DFT-r2SCAN run on Nb5C4N (space group I4/m, No. 87) finished: net moment = 0.00 μB per atom
DFT-r2SCAN run on Sr2Pb (space group P63/mmc), (0001) surface finished: ionization potential = 2.33 eV